Computed values

When TiO2 (rutile phase, 8-f.u. supercell, 1 Ti replaced with Hf) ((110) film clamped to the lattice of IrO2, space group Imm2, the ideal rutile cell's axes a ≤ b) is calculated with PBEsol (remark: the same calculation in r2SCAN+rVV10 missed its lab check; functionals give different space groups; for one orientation of the dopants; the cell is polar, so this may be a frozen ferroelectric's response; r2SCAN+rVV10 missed a lab check of how strain shifts anatase's soft mode; undoped rutile TiO2 comes out much too soft), the frequency of the a-polarised soft phonon is 22 cm-1, the soft-mode frequency (E ∥ b) is 22 cm-1, the soft-mode frequency ωs in the c direction is 127 cm-1, the soft-mode fraction of the ionic dielectric tensor component ε_ion,aa is 0.43, the relative contribution of the soft mode to the lattice dielectric constant along b is 0.43 and the relative contribution of the soft mode to the lattice dielectric constant along c is 0.21. When Ruddlesden-Popper Ca3Sn2O7 (stress-free, space group Cmc21, the ideal Ruddlesden-Popper cell's axes a ≤ b) is calculated with r2SCAN+rVV10 (remark: this method missed its lab check), the frequency of the a-polarised soft phonon is 185 cm-1, the soft-mode frequency (E ∥ b) is 185 cm-1, the soft-mode frequency ωs in the c direction is 158 cm-1, the soft-mode fraction of the ionic dielectric tensor component ε_ion,aa is 0.14, the relative contribution of the soft mode to the lattice dielectric constant along b is 0.14 and the relative contribution of the soft mode to the lattice dielectric constant along c is 0.13. When perovskite SrTiO3:Ca (4 Ca_Sr per 8 f.u.) (one quasi-random cell, (001) film at -2% biaxial strain, space group P42mc, pseudocubic axes a ≤ b) is calculated with PBEsol (remark: the same calculation in r2SCAN+rVV10 missed its lab check; the perovskite cell's tilts and polarity may come from its cation order; for one orientation of the dopants; the cell is polar, so this may be a frozen ferroelectric's response; r2SCAN+rVV10 missed a lab check of how strain shifts anatase's soft mode; omits the quantum motion that keeps real SrTiO3 non-polar), the frequency of the a-polarised soft phonon is 67 cm-1, the soft-mode frequency (E ∥ b) is 67 cm-1, the soft-mode frequency ωs in the c direction is 41 cm-1, the soft-mode fraction of the ionic dielectric tensor component ε_ion,aa is 0.37, the relative contribution of the soft mode to the lattice dielectric constant along b is 0.37 and the relative contribution of the soft mode to the lattice dielectric constant along c is 0.40. We ran r2SCAN+rVV10 on a TiO2/HfO2 superlattice (anatase structure, (001) orientation) (repeated bilayers of 2 and 2 cation planes, free of stress, P21/m symmetry, axes follow the ideal anatase cell, labeled so that a ≤ b) (remark: this method missed its lab check) and found that its frequency of the a-polarised soft phonon is 47 cm-1, its soft-mode frequency (E ∥ b) is 155 cm-1, its soft-mode frequency ωs in the c direction is 300 cm-1, its soft-mode fraction of the ionic dielectric tensor component ε_ion,aa is 0.26, its relative contribution of the soft mode to the lattice dielectric constant along b is 0.12 and its relative contribution of the soft mode to the lattice dielectric constant along c is 0.11. When the 16-formula-unit anatase TiO2 cell containing 2 Ga_Ti and 1 oxygen vacancy (V_O) (lowest-energy configuration found, relaxed to zero stress, space group P2/m, parent anatase axes with a ≤ b) is calculated with PBEsol (remark: the same calculation in r2SCAN+rVV10 missed its lab check), the frequency of the a-polarised soft phonon is 256 cm-1, the soft-mode frequency (E ∥ b) is 226 cm-1, the soft-mode frequency ωs in the c direction is 315 cm-1, the soft-mode fraction of the ionic dielectric tensor component ε_ion,aa is 0.54, the relative contribution of the soft mode to the lattice dielectric constant along b is 0.56 and the relative contribution of the soft mode to the lattice dielectric constant along c is 0.32. When perovskite DyAlO3 (stress-free, space group Pnma, pseudocubic axes a ≤ b ≤ c) is calculated with r2SCAN+rVV10 (remark: this method missed its lab check), the frequency of the a-polarised soft phonon is 211 cm-1, the soft-mode frequency (E ∥ b) is 216 cm-1, the soft-mode frequency ωs in the c direction is 216 cm-1, the soft-mode fraction of the ionic dielectric tensor component ε_ion,aa is 0.64, the relative contribution of the soft mode to the lattice dielectric constant along b is 0.32 and the relative contribution of the soft mode to the lattice dielectric constant along c is 0.32. When Al-doped rutile TiO2 with 2 Al replacing Ti and 1 O vacancy per 8 formula units ((110) film commensurately strained to a IrO2 substrate, minimum-energy configuration among those examined, Cm symmetry, ideal rutile axes ordered a ≤ b) is calculated with PBEsol (remark: the same calculation in r2SCAN+rVV10 missed its lab check; the cell is polar, so this may be a frozen ferroelectric's response; r2SCAN+rVV10 missed a lab check of how strain shifts anatase's soft mode; undoped rutile TiO2 comes out much too soft), the frequency of the a-polarised soft phonon is 178 cm-1, the soft-mode frequency (E ∥ b) is 178 cm-1, the soft-mode frequency ωs in the c direction is 183 cm-1, the soft-mode fraction of the ionic dielectric tensor component ε_ion,aa is 0.12, the relative contribution of the soft mode to the lattice dielectric constant along b is 0.12 and the relative contribution of the soft mode to the lattice dielectric constant along c is 0.30. When a periodic stack of TiO2 and HfO2 (001) layers sharing one rutile lattice (7 and 1 cation planes in turn, stress-free, space group Pmna, the ideal rutile cell's axes a ≤ b) is calculated with PBEsol (remark: the same calculation in r2SCAN+rVV10 missed its lab check; undoped rutile TiO2 comes out much too soft), the frequency of the a-polarised soft phonon is 46 cm-1, the soft-mode frequency (E ∥ b) is 46 cm-1, the soft-mode frequency ωs in the c direction is 62 cm-1, the soft-mode fraction of the ionic dielectric tensor component ε_ion,aa is 0.21, the relative contribution of the soft mode to the lattice dielectric constant along b is 0.21 and the relative contribution of the soft mode to the lattice dielectric constant along c is 0.66. We ran PBEsol on perovskite SrTiO3:Zr (1 Zr_Ti per 4 f.u.) ((001) film, +1% epitaxial strain, P1 structure, pseudocubic cell with a ≤ b) (remark: the same calculation in r2SCAN+rVV10 missed its lab check; for one orientation of the dopants; the cell is polar, so this may be a frozen ferroelectric's response; r2SCAN+rVV10 missed a lab check of how strain shifts anatase's soft mode; omits the quantum motion that keeps real SrTiO3 non-polar) and found that its frequency of the a-polarised soft phonon is 155 cm-1, its soft-mode frequency (E ∥ b) is 52 cm-1, its soft-mode frequency ωs in the c direction is 150 cm-1, its soft-mode fraction of the ionic dielectric tensor component ε_ion,aa is 0.14, its relative contribution of the soft mode to the lattice dielectric constant along b is 0.15 and its relative contribution of the soft mode to the lattice dielectric constant along c is 0.10. We ran r2SCAN+rVV10 on rutile-phase TiO2 doped substitutionally with 2 Al in place of Ti and interstitially with 2 H per 8 formula units (lowest-energy configuration in the search, zero-stress geometry, symmetry P1, a ≤ b along the parent rutile axes) (remark: this method missed its lab check; undoped rutile TiO2 comes out much too soft) and found that its frequency of the a-polarised soft phonon is 158 cm-1, its soft-mode frequency (E ∥ b) is 119 cm-1, its soft-mode frequency ωs in the c direction is 139 cm-1, its soft-mode fraction of the ionic dielectric tensor component ε_ion,aa is 0.20, its relative contribution of the soft mode to the lattice dielectric constant along b is 0.23 and its relative contribution of the soft mode to the lattice dielectric constant along c is 0.38. When SrTiO3 perovskite ((001) film clamped to the lattice of SrNbO3, space group Ima2, pseudocubic axes a ≤ b) is calculated with PBEsol (remark: the same calculation in r2SCAN+rVV10 missed its lab check; the cell is polar, so this may be a frozen ferroelectric's response; r2SCAN+rVV10 missed a lab check of how strain shifts anatase's soft mode; omits the quantum motion that keeps real SrTiO3 non-polar), the frequency of the a-polarised soft phonon is 65 cm-1, the soft-mode frequency (E ∥ b) is 65 cm-1, the soft-mode frequency ωs in the c direction is 67 cm-1, the soft-mode fraction of the ionic dielectric tensor component ε_ion,aa is 0.26, the relative contribution of the soft mode to the lattice dielectric constant along b is 0.26 and the relative contribution of the soft mode to the lattice dielectric constant along c is 0.15. We ran LDA on CaTiO3 perovskite (film orientation: (111), biaxial strain: -2%, SG: P21/c, axes: pseudocubic, a ≤ b ≤ c) (remark: the same calculation in r2SCAN+rVV10 missed its lab check; r2SCAN+rVV10 missed a lab check of how strain shifts anatase's soft mode) and found that its frequency of the a-polarised soft phonon is 115 cm-1, its soft-mode frequency (E ∥ b) is 118 cm-1, its soft-mode frequency ωs in the c direction is 118 cm-1, its soft-mode fraction of the ionic dielectric tensor component ε_ion,aa is 0.13, its relative contribution of the soft mode to the lattice dielectric constant along b is 0.10 and its relative contribution of the soft mode to the lattice dielectric constant along c is 0.10. When anatase TiO2 ((101) film at -2% biaxial strain, space group C2/m, the ideal anatase cell's axes) is calculated with LDA (remark: the same calculation in r2SCAN+rVV10 missed its lab check; r2SCAN+rVV10 missed a lab check of how strain shifts anatase's soft mode), the frequency of the a-polarised soft phonon is 214 cm-1, the soft-mode frequency (E ∥ b) is 274 cm-1, the soft-mode frequency ωs in the c direction is 362 cm-1, the soft-mode fraction of the ionic dielectric tensor component ε_ion,aa is 0.80, the relative contribution of the soft mode to the lattice dielectric constant along b is 0.61 and the relative contribution of the soft mode to the lattice dielectric constant along c is 0.96. When SrHfO3 in the perovskite structure with 1 H_i and 1 Hf-site Y per 8 f.u. (most favorable arrangement found, cell and ions relaxed, space group P1, referred to pseudo-cubic axes a ≤ b ≤ c) is calculated with r2SCAN+rVV10 (remark: this method missed its lab check), the frequency of the a-polarised soft phonon is 199 cm-1, the soft-mode frequency (E ∥ b) is 202 cm-1, the soft-mode frequency ωs in the c direction is 61 cm-1, the soft-mode fraction of the ionic dielectric tensor component ε_ion,aa is 0.10, the relative contribution of the soft mode to the lattice dielectric constant along b is 0.07 and the relative contribution of the soft mode to the lattice dielectric constant along c is 0.18. When the 12-formula-unit anatase TiO2 cell containing 2 Dy_Ti and 1 oxygen vacancy (V_O) (lowest-energy configuration found, zero stress, space group P1, axes of the ideal anatase cell with a ≤ b) is calculated with LDA (remark: the same calculation in r2SCAN+rVV10 missed its lab check; the anatase cell is partly reconstructed), the frequency of the a-polarised soft phonon is 558 cm-1, the soft-mode frequency (E ∥ b) is 312 cm-1, the soft-mode frequency ωs in the c direction is 319 cm-1, the soft-mode fraction of the ionic dielectric tensor component ε_ion,aa is 0.08, the relative contribution of the soft mode to the lattice dielectric constant along b is 0.08 and the relative contribution of the soft mode to the lattice dielectric constant along c is 0.09. When rutile TiO2 with 1 Hf for Ti in 16 formula units (stress-free, space group Fmm2, the ideal rutile cell's axes a ≤ b) is calculated with PBEsol (remark: the same calculation in r2SCAN+rVV10 missed its lab check; functionals disagree on whether it's polar; the cell is polar, so this may be a frozen ferroelectric's response; undoped rutile TiO2 comes out much too soft), the frequency of the a-polarised soft phonon is 30 cm-1, the soft-mode frequency (E ∥ b) is 30 cm-1, the soft-mode frequency ωs in the c direction is 67 cm-1, the soft-mode fraction of the ionic dielectric tensor component ε_ion,aa is 0.47, the relative contribution of the soft mode to the lattice dielectric constant along b is 0.47 and the relative contribution of the soft mode to the lattice dielectric constant along c is 0.45. When perovskite BaSnO3 ((001) film at -3% biaxial strain, space group I4/mcm, pseudocubic axes a ≤ b) is calculated with PBEsol (remark: the same calculation in r2SCAN+rVV10 missed its lab check; r2SCAN+rVV10 missed a lab check of how strain shifts anatase's soft mode), the frequency of the a-polarised soft phonon is 141 cm-1, the soft-mode frequency (E ∥ b) is 141 cm-1, the soft-mode frequency ωs in the c direction is 209 cm-1, the soft-mode fraction of the ionic dielectric tensor component ε_ion,aa is 0.22, the relative contribution of the soft mode to the lattice dielectric constant along b is 0.22 and the relative contribution of the soft mode to the lattice dielectric constant along c is 0.89. When rs-MgO (16-f.u. supercell, 2 Mg replaced with Be) (Cm (No. 8), single SQS cell at zero stress, a ≤ b ≤ c in the pseudocubic setting) is calculated with PBEsol (remark: the same calculation in r2SCAN+rVV10 missed its lab check), the frequency of the a-polarised soft phonon is 440 cm-1, the soft-mode frequency (E ∥ b) is 440 cm-1, the soft-mode frequency ωs in the c direction is 388 cm-1, the soft-mode fraction of the ionic dielectric tensor component ε_ion,aa is 0.13, the relative contribution of the soft mode to the lattice dielectric constant along b is 0.13 and the relative contribution of the soft mode to the lattice dielectric constant along c is 0.34. We ran LDA on rutile TiO2:Mg (1 Mg_Ti + 1 Mg_i per 8 f.u.) (lowest-energy configuration in the search, zero-stress geometry, symmetry P1, a ≤ b along the parent rutile axes) (remark: the same calculation in r2SCAN+rVV10 missed its lab check; undoped rutile TiO2 comes out much too soft) and found that its frequency of the a-polarised soft phonon is 186 cm-1, its soft-mode frequency (E ∥ b) is 186 cm-1, its soft-mode frequency ωs in the c direction is 147 cm-1, its soft-mode fraction of the ionic dielectric tensor component ε_ion,aa is 0.14, its relative contribution of the soft mode to the lattice dielectric constant along b is 0.17 and its relative contribution of the soft mode to the lattice dielectric constant along c is 0.25. We ran r2SCAN+rVV10 on rutile TiO2 with 3 Sc for Ti and 1 interstitial Sc in 12 formula units (lowest arrangement found, stress-free, space group P1, the ideal rutile cell's axes a ≤ b) (remark: this method missed its lab check; the rutile cell can't hold a distortion that may lower it; undoped rutile TiO2 comes out much too soft) and found that its frequency of the a-polarised soft phonon is 82 cm-1, its soft-mode frequency (E ∥ b) is 67 cm-1, its soft-mode frequency ωs in the c direction is 67 cm-1, its soft-mode fraction of the ionic dielectric tensor component ε_ion,aa is 0.19, its relative contribution of the soft mode to the lattice dielectric constant along b is 0.18 and its relative contribution of the soft mode to the lattice dielectric constant along c is 0.20. We ran LDA on TiO2 (rutile) ((111) film strained 50% of the way to the lattice of SnO2, space group Cc, the ideal rutile cell's axes a ≤ b) (remark: the same calculation in r2SCAN+rVV10 missed its lab check; the cell is polar, so this may be a frozen ferroelectric's response; r2SCAN+rVV10 missed a lab check of how strain shifts anatase's soft mode; undoped rutile TiO2 comes out much too soft) and found that its frequency of the a-polarised soft phonon is 97 cm-1, its soft-mode frequency (E ∥ b) is 97 cm-1, its soft-mode frequency ωs in the c direction is 62 cm-1, its soft-mode fraction of the ionic dielectric tensor component ε_ion,aa is 0.19, its relative contribution of the soft mode to the lattice dielectric constant along b is 0.19 and its relative contribution of the soft mode to the lattice dielectric constant along c is 0.59. When rutile TiO2 with 1 Zn for Ti and 1 O vacancy in 16 formula units (lowest arrangement found, stress-free, space group Cm, the ideal rutile cell's axes a ≤ b) is calculated with r2SCAN+rVV10 (remark: this method missed its lab check; the cell is polar, so this may be a frozen ferroelectric's response; undoped rutile TiO2 comes out much too soft), the frequency of the a-polarised soft phonon is 48 cm-1, the soft-mode frequency (E ∥ b) is 48 cm-1, the soft-mode frequency ωs in the c direction is 48 cm-1, the soft-mode fraction of the ionic dielectric tensor component ε_ion,aa is 0.38, the relative contribution of the soft mode to the lattice dielectric constant along b is 0.38 and the relative contribution of the soft mode to the lattice dielectric constant along c is 0.32. We ran LDA on rutile TiO2 with 4 interstitial H and 1 Ti vacancy in 8 formula units (lowest arrangement found, stress-free, space group P1, the ideal rutile cell's axes a ≤ b) (remark: the same calculation in r2SCAN+rVV10 missed its lab check; undoped rutile TiO2 comes out much too soft) and found that its frequency of the a-polarised soft phonon is 86 cm-1, its soft-mode frequency (E ∥ b) is 86 cm-1, its soft-mode frequency ωs in the c direction is 160 cm-1, its soft-mode fraction of the ionic dielectric tensor component ε_ion,aa is 0.24, its relative contribution of the soft mode to the lattice dielectric constant along b is 0.37 and its relative contribution of the soft mode to the lattice dielectric constant along c is 0.19. When Al-doped rutile TiO2 with 2 Al replacing Ti and 1 O vacancy per 16 formula units (lowest-energy arrangement considered, -2% biaxial epitaxial strain, (101) film, SG P1, axes as in ideal rutile) is calculated with LDA (remark: the same calculation in r2SCAN+rVV10 missed its lab check; the rutile cell can't hold a distortion that may lower it; for one orientation of the dopants; the cell is polar, so this may be a frozen ferroelectric's response; r2SCAN+rVV10 missed a lab check of how strain shifts anatase's soft mode; undoped rutile TiO2 comes out much too soft), the frequency of the a-polarised soft phonon is 77 cm-1, the soft-mode frequency (E ∥ b) is 97 cm-1, the soft-mode frequency ωs in the c direction is 72 cm-1, the soft-mode fraction of the ionic dielectric tensor component ε_ion,aa is 0.17, the relative contribution of the soft mode to the lattice dielectric constant along b is 0.12 and the relative contribution of the soft mode to the lattice dielectric constant along c is 0.32.